- tetragonal AgMg<sub>2</sub>InTe<sub>4</sub> in I-42m, tetragonal: r2SCAN+rVV10 bulk elastic modulus 41 GPa
- monoclinic Ta<sub>4</sub>V<sub>2</sub>Si<sub>3</sub>C<sub>3</sub> in C2/c, monoclinic: DFT (r2SCAN) E<sub>form</sub> -0.6 eV/atom
- SrPt4Ga2Al in R-3m: DFT (r2SCAN) R(450 nm) 54 %, R(550 nm) 65 %, R(633 nm) 66 %, R(650 nm) 66 %
- hexagonal Zr<sub>6</sub>MnAs<sub>2</sub> in P-62m, hexagonal: DFT (r2SCAN) E<sub>form</sub> -0.7 eV/atom
- tetragonal BaBiSe<sub>2</sub>F in P4/nmm, tetragonal: r2SCAN shifted to the HSE06 gap + spin-orbit coupling long-wavelength refractive index 4.14, optical permittivity ε<sub>opt</sub> 17.1, n(589 nm) 2.68, Δn (long-wavelength limit) 1.801, refractive-index anisotropy at 589 nm 0.079, photon energy at which the direct absorption coefficient reaches 1 μm⁻¹ 0.58 eV
- orthorhombic SrGe in Cmcm, orthorhombic: DFT (r2SCAN) real part of the relative permittivity at 633 nm 12, imaginary part of the dielectric constant at a wavelength of 633 nm 11
- Rb2LiNbSe4 in Fddd: r2SCAN+rVV10 ΔE<sub>hull</sub> 23 meV atom⁻¹, E<sub>coh</sub> 3.88 eV/atom, density 3.86 g/cm³
- hexagonal ScZrTi in P-6m2, hexagonal: DFT (r2SCAN) electronic DOS at the Fermi energy 0.96 per eV per atom